Calculated properties

When Y$_{3}$Sc$_{2}$AlIn$_{2}$N$_{8}$ in P2/m is calculated with mBEEF (remark: doubtful: the cell and its end members may not have kept one structure), the energy of mixing from Y3Sc3In2N8 and Y3Al3In2N8 in the P2/m structure is 16.83 meV/atom.